Al2AsInSb2 in #44, (010) surface plane, 6.5 Å thin film | r2SCAN | surface energy: 0.66 J/m^2
Hf2MoS8Sn in #12, neutral vacant Hf site, vs. pure elements, 24 atoms/cell | HSE06 (remark: doubtful: it includes the strain energy of another functional's geometry) | formation energy E_f: 7.27 eV